Relaxed structures from a DFT study of Si3H8 adsorbed on Ni/Si-terminated NiSi(111) precovered with 1.7 CH2CHCH2 per nm²

They can include metastable forms and reference structures, such as a clean host or a free molecule. Learned potentials proposed many of the starting structures, and made any amorphous part.

A slab (C6H18Ni42Si51), relaxed in rev-vdW-DF2 with the first 51 atoms held:
117
Lattice="12.2077 0 0 -3.6401 9.4845 0 0 0 27.5" pbc="T T F"
Si 10.925 0.632 6
Si 5.643 3.794 6
Si 0.36 6.955 6
Ni 10.224 2.833 6.214
Ni 4.942 5.995 6.214
Ni -0.341 9.156 6.214
Si 5.426 0.475 6.349
Si 0.144 3.637 6.349
Si 7.069 6.798 6.349
Si 1.746 1.488 6.425
Si 8.671 4.65 6.425
Si 3.389 7.811 6.425
Ni 3.874 2.291 6.56
Ni -1.409 5.453 6.56
Ni 5.516 8.614 6.56
Si 8.455 1.331 6.774
Si 3.172 4.492 6.774
Si -2.11 7.654 6.774
Ni 6.365 2.25 7.511
Ni 1.083 5.412 7.511
Ni 8.008 8.573 7.511
Ni -0.119 1.743 7.78
Ni 6.806 4.905 7.78
Ni 1.523 8.066 7.78
Si 9.998 2.662 8.517
Si 4.716 5.824 8.517
Si -0.567 8.985 8.517
Ni 2.372 1.702 8.731
Ni 9.297 4.863 8.731
Ni 4.015 8.025 8.731
Si 6.102 0.357 8.942
Si 4.499 2.505 8.866
Si 0.82 3.518 8.942
Si -0.783 5.667 8.866
Si 7.745 6.68 8.942
Si 6.142 8.828 8.866
Ni 8.229 1.16 9.077
Ni 2.947 4.321 9.077
Ni -2.336 7.483 9.077
Si 0.603 0.2 9.291
Si 7.528 3.361 9.291
Si 2.246 6.522 9.291
Ni 10.721 1.119 10.028
Ni 5.438 4.28 10.028
Ni 0.156 7.441 10.028
Ni 4.236 0.612 10.296
Ni -1.046 3.773 10.296
Ni 5.879 6.934 10.296
Si 2.147 1.531 11.033
Si 9.072 4.692 11.033
Si 3.789 7.854 11.033
Ni 1.439 3.748 11.23
Ni 6.705 0.567 11.264
Ni 8.37 6.908 11.26
Si 8.847 1.341 11.424
Si 5.187 2.394 11.438
Si 3.577 4.528 11.406
Si -1.695 7.68 11.407
Si 6.818 8.709 11.429
Si -0.091 5.542 11.47
Ni 0.396 0.015 11.591
Ni 7.341 3.179 11.591
Ni 2.044 6.336 11.582
Si -0.267 2.237 11.724
Si 6.635 5.404 11.71
Si 1.317 8.551 11.853
Ni 9.782 3.084 12.586
Ni 4.439 6.275 12.598
Ni -0.776 9.463 12.586
Ni 3.277 2.683 12.797
Ni -1.989 5.73 12.83
Ni 4.947 8.915 12.818
Si 6.605 0.298 13.629
Si 1.264 3.496 13.642
Si 8.164 6.534 13.646
Ni 7.397 8.749 13.645
Ni 5.893 2.537 13.662
Ni 0.493 5.714 13.702
Ni 6.395 5.052 13.837
Ni -0.41 1.819 13.86
Si -1.119 7.517 13.941
Si 9.641 1.092 14.036
Si 8.015 3.567 14.03
Si 2.611 6.7 14.01
Si -2.708 9.475 13.977
Si 4.184 1.149 14.11
Si 4.325 4.257 14.092
Si -1.11 4.074 14.248
Ni 1.032 8.364 14.208
Si 5.737 7.259 14.26
H 3.482 1.304 15.702
H 1.355 7.944 15.659
C 9.044 1.68 15.779
C 8.861 3.205 15.766
C 3.68 4.836 15.813
C 3.489 6.358 15.759
C 10.182 3.974 15.936
C 4.795 7.151 15.935
H 8.097 1.179 16.03
H 2.732 4.334 16.059
H 9.986 5.015 16.243
H 4.575 8.188 16.24
Si 0.421 9.318 16.235
H 9.801 1.368 16.523
H 8.142 3.52 16.546
H 2.762 6.677 16.531
H 4.432 4.547 16.572
H 10.815 3.509 16.713
H 5.427 6.702 16.722
H -1.935 7.209 16.886
H 1.035 0.031 17.344
H 6.046 2.158 17.262
Si -1.482 8.535 17.401
Si 5.603 0.811 17.733
H 3.16 9.415 17.905
H -1.062 8.372 18.831
H 4.936 0.963 19.063

A slab (C6H18Ni42Si51), relaxed in rev-vdW-DF2 with the first 51 atoms held:
117
Lattice="12.2077 0 0 -3.6401 9.4845 0 0 0 27.5" pbc="T T F"
Si 10.925 0.632 6
Si 5.643 3.794 6
Si 0.36 6.955 6
Ni 10.224 2.833 6.214
Ni 4.942 5.995 6.214
Ni -0.341 9.156 6.214
Si 5.426 0.475 6.349
Si 0.144 3.637 6.349
Si 7.069 6.798 6.349
Si 1.746 1.488 6.425
Si 8.671 4.65 6.425
Si 3.389 7.811 6.425
Ni 3.874 2.291 6.56
Ni -1.409 5.453 6.56
Ni 5.516 8.614 6.56
Si 8.455 1.331 6.774
Si 3.172 4.492 6.774
Si -2.11 7.654 6.774
Ni 6.365 2.25 7.511
Ni 1.083 5.412 7.511
Ni 8.008 8.573 7.511
Ni -0.119 1.743 7.78
Ni 6.806 4.905 7.78
Ni 1.523 8.066 7.78
Si 9.998 2.662 8.517
Si 4.716 5.824 8.517
Si -0.567 8.985 8.517
Ni 2.372 1.702 8.731
Ni 9.297 4.863 8.731
Ni 4.015 8.025 8.731
Si 6.102 0.357 8.942
Si 4.499 2.505 8.866
Si 0.82 3.518 8.942
Si -0.783 5.667 8.866
Si 7.745 6.68 8.942
Si 6.142 8.828 8.866
Ni 8.229 1.16 9.077
Ni 2.947 4.321 9.077
Ni -2.336 7.483 9.077
Si 0.603 0.2 9.291
Si 7.528 3.361 9.291
Si 2.246 6.522 9.291
Ni 10.721 1.119 10.028
Ni 5.438 4.28 10.028
Ni 0.156 7.441 10.028
Ni 4.236 0.612 10.296
Ni -1.046 3.773 10.296
Ni 5.879 6.934 10.296
Si 2.147 1.531 11.033
Si 9.072 4.692 11.033
Si 3.789 7.854 11.033
Ni 6.723 0.563 11.238
Ni 1.439 3.742 11.233
Ni 8.372 6.904 11.266
Si 8.854 1.337 11.43
Si 3.569 4.498 11.427
Si -1.685 7.663 11.431
Si 6.816 8.706 11.425
Si 5.191 2.372 11.477
Si -0.085 5.536 11.496
Ni 0.396 0.001 11.569
Ni 7.344 3.176 11.575
Ni 2.046 6.342 11.597
Si -0.267 2.234 11.727
Si 6.635 5.397 11.713
Si 1.316 8.556 11.771
Ni 9.779 3.084 12.585
Ni 4.442 6.255 12.597
Ni -0.798 9.468 12.557
Ni -1.986 5.744 12.842
Ni 4.946 8.91 12.82
Ni 3.31 2.619 12.856
Si 6.58 0.226 13.632
Si 1.279 3.468 13.646
Ni 7.4 8.74 13.634
Ni 5.891 2.517 13.686
Ni 0.512 5.704 13.728
Si 8.164 6.522 13.652
Ni 6.391 5.04 13.84
Ni -0.406 1.795 13.86
Ni 1.059 8.279 13.949
Si -2.699 9.441 13.931
Si 9.639 1.085 14.04
Si 8.011 3.553 14.039
Si 2.646 6.72 14.049
Si -1.064 7.513 14.025
Si 4.313 4.246 14.104
Si 4.269 1.001 14.172
Si -1.095 4.066 14.24
Si 5.743 7.251 14.258
C 9.029 1.673 15.781
C 8.874 3.203 15.768
C 3.69 4.847 15.83
C 3.514 6.372 15.783
C 10.207 3.95 15.932
C 4.829 7.152 15.949
H 8.07 1.189 16.024
H 2.358 0.852 16.071
H 2.738 4.353 16.079
H 10.031 4.991 16.255
H 4.622 8.19 16.261
H 9.774 1.348 16.531
H 2.79 6.702 16.549
H 8.164 3.53 16.55
H 4.439 4.547 16.586
H 10.842 3.467 16.697
H 5.467 6.695 16.726
H 8.981 7.111 16.713
H 7.614 9.056 17.224
H 0.388 7.037 17.317
Si 2.217 0.195 17.419
H 1.739 9.054 17.452
Si 8.868 8.326 17.579
Si 0.481 8.397 17.927
H 2.097 1.303 18.425
H 8.761 7.87 19.002
H 0.556 8.241 19.414

A slab (C6H18Ni42Si51), relaxed in rev-vdW-DF2 with the first 51 atoms held:
117
Lattice="12.2077 0 0 -3.6401 9.4845 0 0 0 27.5" pbc="T T F"
Si 10.925 0.632 6
Si 5.643 3.794 6
Si 0.36 6.955 6
Ni 10.224 2.833 6.214
Ni 4.942 5.995 6.214
Ni -0.341 9.156 6.214
Si 5.426 0.475 6.349
Si 0.144 3.637 6.349
Si 7.069 6.798 6.349
Si 1.746 1.488 6.425
Si 8.671 4.65 6.425
Si 3.389 7.811 6.425
Ni 3.874 2.291 6.56
Ni -1.409 5.453 6.56
Ni 5.516 8.614 6.56
Si 8.455 1.331 6.774
Si 3.172 4.492 6.774
Si -2.11 7.654 6.774
Ni 6.365 2.25 7.511
Ni 1.083 5.412 7.511
Ni 8.008 8.573 7.511
Ni -0.119 1.743 7.78
Ni 6.806 4.905 7.78
Ni 1.523 8.066 7.78
Si 9.998 2.662 8.517
Si 4.716 5.824 8.517
Si -0.567 8.985 8.517
Ni 2.372 1.702 8.731
Ni 9.297 4.863 8.731
Ni 4.015 8.025 8.731
Si 6.102 0.357 8.942
Si 4.499 2.505 8.866
Si 0.82 3.518 8.942
Si -0.783 5.667 8.866
Si 7.745 6.68 8.942
Si 6.142 8.828 8.866
Ni 8.229 1.16 9.077
Ni 2.947 4.321 9.077
Ni -2.336 7.483 9.077
Si 0.603 0.2 9.291
Si 7.528 3.361 9.291
Si 2.246 6.522 9.291
Ni 10.721 1.119 10.028
Ni 5.438 4.28 10.028
Ni 0.156 7.441 10.028
Ni 4.236 0.612 10.296
Ni -1.046 3.773 10.296
Ni 5.879 6.934 10.296
Si 2.147 1.531 11.033
Si 9.072 4.692 11.033
Si 3.789 7.854 11.033
Ni 1.44 3.725 11.239
Ni 8.364 6.904 11.233
Ni 6.73 0.581 11.267
Si 8.88 1.34 11.431
Si 5.174 2.383 11.424
Si 3.571 4.498 11.43
Si -1.714 7.661 11.427
Si -0.091 5.535 11.475
Si 6.84 8.697 11.496
Ni 0.403 0.019 11.597
Ni 7.321 3.162 11.569
Ni 2.062 6.338 11.575
Si 6.658 5.396 11.727
Si 1.352 8.559 11.713
Si -0.326 2.232 11.771
Ni 9.767 3.144 12.556
Ni 4.497 6.245 12.584
Ni -0.84 9.416 12.597
Ni 3.304 2.586 12.82
Ni 4.94 8.905 12.842
Ni -1.973 5.781 12.854
Ni 5.759 2.415 13.634
Si 1.3 3.385 13.634
Si 8.204 6.63 13.646
Si 6.521 0.198 13.653
Ni 0.609 5.677 13.684
Ni 7.437 8.865 13.729
Ni 1.109 8.201 13.84
Si 7.867 3.118 13.931
Ni 6.519 4.956 13.86
Si 1.003 0.396 14.049
Si 9.502 1.19 14.025
Ni -0.584 1.955 13.95
Si 4.357 4.245 14.039
Si 2.728 6.712 14.037
Si -0.968 7.406 14.104
Si -1.012 4.162 14.162
Si 5.83 7.227 14.241
Si 4.101 0.927 14.258
C 1.872 0.049 15.783
C 3.75 4.832 15.781
C 3.589 6.361 15.767
C -1.591 8.008 15.831
C 3.187 0.83 15.948
C 4.92 7.114 15.932
H 9.336 4.142 15.991
H 2.792 4.346 16.026
H -2.542 7.512 16.081
H 4.738 8.155 16.249
H 2.978 1.869 16.257
H 1.148 0.378 16.549
H 4.497 4.509 16.529
H 2.878 6.686 16.549
H -0.841 7.709 16.587
H 3.825 0.375 16.727
H 5.554 6.637 16.701
H 7.527 0.909 16.798
H 11.176 1.024 17.328
H 6.093 2.818 17.269
H 0.221 3.106 17.437
Si 9.238 3.565 17.381
Si 7.379 2.146 17.627
Si 11.204 2.395 17.92
H 9.081 4.729 18.315
H 7.311 1.733 19.065
H 11.282 2.263 19.41

A slab (C6H18Ni42Si51), relaxed in rev-vdW-DF2 with the first 51 atoms held:
117
Lattice="12.2077 0 0 -3.6401 9.4845 0 0 0 27.5" pbc="T T F"
Si 10.925 0.632 6
Si 5.643 3.794 6
Si 0.36 6.955 6
Ni 10.224 2.833 6.214
Ni 4.942 5.995 6.214
Ni -0.341 9.156 6.214
Si 5.426 0.475 6.349
Si 0.144 3.637 6.349
Si 7.069 6.798 6.349
Si 1.746 1.488 6.425
Si 8.671 4.65 6.425
Si 3.389 7.811 6.425
Ni 3.874 2.291 6.56
Ni -1.409 5.453 6.56
Ni 5.516 8.614 6.56
Si 8.455 1.331 6.774
Si 3.172 4.492 6.774
Si -2.11 7.654 6.774
Ni 6.365 2.25 7.511
Ni 1.083 5.412 7.511
Ni 8.008 8.573 7.511
Ni -0.119 1.743 7.78
Ni 6.806 4.905 7.78
Ni 1.523 8.066 7.78
Si 9.998 2.662 8.517
Si 4.716 5.824 8.517
Si -0.567 8.985 8.517
Ni 2.372 1.702 8.731
Ni 9.297 4.863 8.731
Ni 4.015 8.025 8.731
Si 6.102 0.357 8.942
Si 4.499 2.505 8.866
Si 0.82 3.518 8.942
Si -0.783 5.667 8.866
Si 7.745 6.68 8.942
Si 6.142 8.828 8.866
Ni 8.229 1.16 9.077
Ni 2.947 4.321 9.077
Ni -2.336 7.483 9.077
Si 0.603 0.2 9.291
Si 7.528 3.361 9.291
Si 2.246 6.522 9.291
Ni 10.721 1.119 10.028
Ni 5.438 4.28 10.028
Ni 0.156 7.441 10.028
Ni 4.236 0.612 10.296
Ni -1.046 3.773 10.296
Ni 5.879 6.934 10.296
Si 2.147 1.531 11.033
Si 9.072 4.692 11.033
Si 3.789 7.854 11.033
Ni 1.447 3.722 11.199
Ni 8.357 6.915 11.231
Ni 6.727 0.585 11.264
Si 8.87 1.368 11.409
Si 5.167 2.388 11.436
Si 3.571 4.512 11.417
Si -1.716 7.682 11.401
Si -0.091 5.531 11.477
Si 6.827 8.707 11.468
Ni 0.392 0.026 11.583
Ni 7.316 3.175 11.585
Ni 2.054 6.339 11.588
Si 6.654 5.4 11.732
Si 1.347 8.562 11.715
Si -0.328 2.246 11.844
Ni 9.785 3.163 12.598
Ni 4.488 6.254 12.591
Ni -0.857 9.429 12.597
Ni 3.286 2.615 12.817
Ni -2.002 5.825 12.807
Ni 4.937 8.91 12.832
Si 6.507 0.221 13.647
Si 1.305 3.536 13.55
Si 8.19 6.644 13.642
Ni 5.74 2.435 13.654
Ni 0.587 5.74 13.699
Ni 7.41 8.859 13.701
Ni 1.092 8.238 13.848
Ni 6.505 4.971 13.864
Si 0.944 0.314 14.005
Si 9.489 1.201 13.955
Si 7.852 3.133 13.968
Si 4.338 4.267 14.049
Si 2.717 6.75 14.039
Si -0.986 7.428 14.103
Ni -0.572 2.05 14.15
Si -1.1 4.32 14.204
Si 4.059 0.96 14.262
Si 5.808 7.229 14.252
H 0.226 2.153 15.448
C 1.81 0.049 15.761
C 3.723 4.859 15.785
C 3.564 6.388 15.773
C -1.614 8.017 15.825
C 3.104 0.864 15.932
C 4.895 7.141 15.941
H 2.763 4.376 16.029
H -2.552 7.503 16.081
H 2.868 1.904 16.218
H 4.714 8.185 16.25
H 9.446 2.744 16.331
Si 10.938 2.483 16.391
H 1.072 0.362 16.523
H 4.468 4.536 16.536
H 2.849 6.711 16.552
H -0.852 7.743 16.579
H 3.732 0.438 16.735
H 5.525 6.668 16.715
H 0.536 5.136 17.017
H 11.048 1.221 17.207
H 8.961 5.582 17.288
Si -0.409 4.226 17.74
Si 9.874 5.366 18.454
H 0.313 3.676 18.936
H -2.054 6.689 19.093
H 9.157 4.503 19.442

A slab (C6H18Ni42Si51), relaxed in rev-vdW-DF2 with the first 51 atoms held:
117
Lattice="12.2077 0 0 -3.6401 9.4845 0 0 0 27.5" pbc="T T F"
Si 10.925 0.632 6
Si 5.643 3.794 6
Si 0.36 6.955 6
Ni 10.224 2.833 6.214
Ni 4.942 5.995 6.214
Ni -0.341 9.156 6.214
Si 5.426 0.475 6.349
Si 0.144 3.637 6.349
Si 7.069 6.798 6.349
Si 1.746 1.488 6.425
Si 8.671 4.65 6.425
Si 3.389 7.811 6.425
Ni 3.874 2.291 6.56
Ni -1.409 5.453 6.56
Ni 5.516 8.614 6.56
Si 8.455 1.331 6.774
Si 3.172 4.492 6.774
Si -2.11 7.654 6.774
Ni 6.365 2.25 7.511
Ni 1.083 5.412 7.511
Ni 8.008 8.573 7.511
Ni -0.119 1.743 7.78
Ni 6.806 4.905 7.78
Ni 1.523 8.066 7.78
Si 9.998 2.662 8.517
Si 4.716 5.824 8.517
Si -0.567 8.985 8.517
Ni 2.372 1.702 8.731
Ni 9.297 4.863 8.731
Ni 4.015 8.025 8.731
Si 6.102 0.357 8.942
Si 4.499 2.505 8.866
Si 0.82 3.518 8.942
Si -0.783 5.667 8.866
Si 7.745 6.68 8.942
Si 6.142 8.828 8.866
Ni 8.229 1.16 9.077
Ni 2.947 4.321 9.077
Ni -2.336 7.483 9.077
Si 0.603 0.2 9.291
Si 7.528 3.361 9.291
Si 2.246 6.522 9.291
Ni 10.721 1.119 10.028
Ni 5.438 4.28 10.028
Ni 0.156 7.441 10.028
Ni 4.236 0.612 10.296
Ni -1.046 3.773 10.296
Ni 5.879 6.934 10.296
Si 2.147 1.531 11.033
Si 9.072 4.692 11.033
Si 3.789 7.854 11.033
Ni 6.712 0.573 11.251
Ni 1.386 3.727 11.319
Ni 8.334 6.893 11.266
Si 8.875 1.33 11.394
Si 5.157 2.393 11.385
Si 3.56 4.487 11.436
Si -0.084 5.557 11.38
Si -1.706 7.671 11.448
Ni 2.061 6.312 11.539
Si 6.847 8.709 11.519
Ni 7.339 3.151 11.564
Ni -3.231 9.458 11.594
Si -0.378 2.2 11.839
Si 6.618 5.346 11.754
Si 1.343 8.532 11.767
Ni 9.778 3.15 12.595
Ni 4.486 6.253 12.611
Ni -1.97 5.747 12.69
Ni -0.789 9.41 12.71
Ni 3.251 2.594 12.774
Ni 4.955 8.913 12.854
Ni 5.79 2.451 13.519
Si 6.517 0.209 13.64
Si 1.059 0.842 13.65
Ni 0.531 5.643 13.566
Si 9.325 1.287 13.936
Si 2.591 6.468 13.88
Si 6.131 7.184 13.921
Ni 7.451 9.047 13.863
Si 7.828 3.222 13.952
Ni 6.368 4.944 13.965
Si -0.976 7.374 14.04
Ni 1.13 8.212 13.958
Si 1.371 3.487 14.081
Si 8.472 5.855 14.112
Ni -0.709 2.113 14.188
Si 4.171 1.049 14.316
Si 4.266 4.064 14.281
Si -1.191 4.354 14.328
H 7.664 8.515 15.325
H -0.839 2.343 15.749
C -1.91 7.337 15.72
C 9.357 6.133 15.832
Si 11.216 0.639 15.939
C 1.989 3.54 15.932
H -2.446 8.286 15.854
C 3.502 3.359 15.981
C 10.169 4.83 16
H 4.216 7.418 16.033
C 3.89 1.854 16.054
H 9.518 3.996 16.313
H 1.699 4.537 16.301
H 1.471 2.784 16.548
H -1.126 7.298 16.501
H 3.135 1.302 16.643
H 4.858 1.735 16.568
H 8.627 6.255 16.654
H 0.229 0.493 16.809
H 3.949 3.899 16.834
H -1.261 4.951 16.778
H 8.251 1.455 17.002
Si 9.328 0.475 17.356
Si 4.82 7.774 17.359
H 5.917 6.802 17.663
H 3.76 7.633 18.406
H 9.785 0.795 18.75

A slab (C6H18Ni42Si51), relaxed in rev-vdW-DF2 with the first 51 atoms held:
117
Lattice="12.2077 0 0 -3.6401 9.4845 0 0 0 27.5" pbc="T T F"
Si 10.925 0.632 6
Si 5.643 3.794 6
Si 0.36 6.955 6
Ni 10.224 2.833 6.214
Ni 4.942 5.995 6.214
Ni -0.341 9.156 6.214
Si 5.426 0.475 6.349
Si 0.144 3.637 6.349
Si 7.069 6.798 6.349
Si 1.746 1.488 6.425
Si 8.671 4.65 6.425
Si 3.389 7.811 6.425
Ni 3.874 2.291 6.56
Ni -1.409 5.453 6.56
Ni 5.516 8.614 6.56
Si 8.455 1.331 6.774
Si 3.172 4.492 6.774
Si -2.11 7.654 6.774
Ni 6.365 2.25 7.511
Ni 1.083 5.412 7.511
Ni 8.008 8.573 7.511
Ni -0.119 1.743 7.78
Ni 6.806 4.905 7.78
Ni 1.523 8.066 7.78
Si 9.998 2.662 8.517
Si 4.716 5.824 8.517
Si -0.567 8.985 8.517
Ni 2.372 1.702 8.731
Ni 9.297 4.863 8.731
Ni 4.015 8.025 8.731
Si 6.102 0.357 8.942
Si 4.499 2.505 8.866
Si 0.82 3.518 8.942
Si -0.783 5.667 8.866
Si 7.745 6.68 8.942
Si 6.142 8.828 8.866
Ni 8.229 1.16 9.077
Ni 2.947 4.321 9.077
Ni -2.336 7.483 9.077
Si 0.603 0.2 9.291
Si 7.528 3.361 9.291
Si 2.246 6.522 9.291
Ni 10.721 1.119 10.028
Ni 5.438 4.28 10.028
Ni 0.156 7.441 10.028
Ni 4.236 0.612 10.296
Ni -1.046 3.773 10.296
Ni 5.879 6.934 10.296
Si 2.147 1.531 11.033
Si 9.072 4.692 11.033
Si 3.789 7.854 11.033
Ni 6.722 0.581 11.23
Ni 8.367 6.884 11.232
Ni 1.447 3.741 11.262
Si 8.851 1.337 11.426
Si 3.596 4.502 11.43
Si -0.108 5.546 11.423
Si -1.712 7.66 11.429
Si 5.199 2.374 11.5
Si 6.834 8.691 11.481
Ni 0.418 0.015 11.573
Ni 7.328 3.181 11.596
Ni 2.041 6.327 11.575
Si -0.291 2.234 11.712
Si 1.376 8.557 11.728
Si 6.596 5.396 11.777
Ni 4.487 6.305 12.549
Ni 9.724 3.095 12.595
Ni -0.787 9.406 12.584
Ni 3.297 2.584 12.843
Ni -1.984 5.751 12.817
Ni 4.953 8.943 12.856
Si 6.563 0.317 13.643
Si 1.238 3.362 13.648
Ni 0.477 5.581 13.627
Si 8.214 6.559 13.624
Ni 5.79 2.55 13.735
Ni 7.526 8.844 13.689
Ni -0.535 1.879 13.839
Ni 1.245 8.115 13.861
Si 1.08 0.384 14.039
Si 7.929 3.572 14.046
Si 4.212 4.362 14.029
Ni 6.337 5.127 13.956
Si 2.588 6.273 13.953
Si -0.922 7.406 14.033
Si 9.591 1.09 14.102
Si 4.187 0.9 14.236
Si 5.898 7.329 14.203
Si -1.178 4.094 14.252
C 1.947 0.029 15.766
C 8.969 1.697 15.828
C 8.801 3.222 15.777
C -1.532 7.985 15.777
C 3.28 0.777 15.928
C 10.121 3.994 15.943
H -2.489 7.497 16.019
H 8.014 1.208 16.076
H 3.098 1.818 16.243
H 9.92 5.032 16.259
H 1.661 3.631 16.41
H 8.082 3.561 16.544
H -0.784 7.661 16.525
H 1.24 0.354 16.552
H 9.715 1.394 16.585
H 3.915 0.3 16.696
H 10.757 3.53 16.718
H 5.674 2.528 16.891
H 2.264 5.848 17.208
Si 1.859 4.474 17.633
H 6.013 4.831 17.576
Si 5.629 3.467 18.054
H 0.545 4.561 18.346
Si 3.49 3.514 19.02
H 6.631 3.015 19.07
H 3.073 2.117 19.368
H 3.559 4.297 20.295

A slab (C6H18Ni42Si51), relaxed in rev-vdW-DF2 with the first 51 atoms held:
117
Lattice="12.2077 0 0 -3.6401 9.4845 0 0 0 30" pbc="T T F"
Si 10.925 0.632 6
Si 5.643 3.794 6
Si 0.36 6.955 6
Ni 10.224 2.833 6.214
Ni 4.942 5.995 6.214
Ni -0.341 9.156 6.214
Si 5.426 0.475 6.349
Si 0.144 3.637 6.349
Si 7.069 6.798 6.349
Si 1.746 1.488 6.425
Si 8.671 4.65 6.425
Si 3.389 7.811 6.425
Ni 3.874 2.291 6.56
Ni -1.409 5.453 6.56
Ni 5.516 8.614 6.56
Si 8.455 1.331 6.774
Si 3.172 4.492 6.774
Si -2.11 7.654 6.774
Ni 6.365 2.25 7.511
Ni 1.083 5.412 7.511
Ni 8.008 8.573 7.511
Ni -0.119 1.743 7.78
Ni 6.806 4.905 7.78
Ni 1.523 8.066 7.78
Si 9.998 2.662 8.517
Si 4.716 5.824 8.517
Si -0.567 8.985 8.517
Ni 2.372 1.702 8.731
Ni 9.297 4.863 8.731
Ni 4.015 8.025 8.731
Si 6.102 0.357 8.942
Si 4.499 2.505 8.866
Si 0.82 3.518 8.942
Si -0.783 5.667 8.866
Si 7.745 6.68 8.942
Si 6.142 8.828 8.866
Ni 8.229 1.16 9.077
Ni 2.947 4.321 9.077
Ni -2.336 7.483 9.077
Si 0.603 0.2 9.291
Si 7.528 3.361 9.291
Si 2.246 6.522 9.291
Ni 10.721 1.119 10.028
Ni 5.438 4.28 10.028
Ni 0.156 7.441 10.028
Ni 4.236 0.612 10.296
Ni -1.046 3.773 10.296
Ni 5.879 6.934 10.296
Si 2.147 1.531 11.033
Si 9.072 4.692 11.033
Si 3.789 7.854 11.033
Ni 6.722 0.564 11.235
Ni 1.441 3.745 11.221
Ni 8.373 6.909 11.268
Si 8.854 1.337 11.429
Si 3.569 4.498 11.424
Si -1.685 7.668 11.428
Si 6.815 8.709 11.426
Si 5.188 2.367 11.483
Si -0.086 5.536 11.498
Ni 0.398 0.004 11.576
Ni 7.345 3.171 11.574
Ni 2.049 6.335 11.592
Si -0.263 2.239 11.729
Si 6.636 5.399 11.711
Si 1.316 8.553 11.78
Ni -0.79 9.47 12.549
Ni 9.789 3.085 12.58
Ni 4.445 6.256 12.596
Ni -1.981 5.748 12.847
Ni 4.944 8.914 12.827
Ni 3.307 2.625 12.858
Si 6.572 0.238 13.626
Si 1.288 3.496 13.639
Ni 7.403 8.737 13.637
Ni 5.894 2.528 13.693
Ni 0.513 5.723 13.733
Si 8.165 6.519 13.652
Ni 6.391 5.046 13.838
Ni -0.38 1.795 13.861
Si 9.657 1.09 14.028
Si 8.019 3.562 14.036
Si 2.644 6.732 14.044
Si -1.057 7.527 14.027
Ni 1.063 8.304 13.966
Si -2.693 9.425 13.963
Si 4.309 4.252 14.098
Si 4.259 1.025 14.202
Si -1.084 4.07 14.243
Si 5.74 7.258 14.262
C 9.038 1.673 15.769
C 8.883 3.201 15.763
C 3.687 4.854 15.825
C 3.51 6.379 15.78
C 10.213 3.954 15.934
H 8.077 1.188 16.004
C 4.827 7.156 15.952
H 2.739 4.355 16.078
H 10.03 4.994 16.253
H 4.619 8.194 16.261
H 9.781 1.344 16.52
H 8.172 3.521 16.546
H 2.786 6.706 16.547
H 4.441 4.556 16.575
H 10.844 3.473 16.702
H 5.463 6.697 16.729
H 6.349 2.925 18.01
H 5.496 4.923 19.068
Si 5.972 3.527 19.331
H 3.043 2.246 19.408
H 8.899 4.506 20.166
Si 4.24 2.281 20.299
H 4.699 0.882 20.544
Si 7.854 3.601 20.727
H 8.435 2.234 20.88
H 3.849 2.888 21.606
H 7.46 4.104 22.077
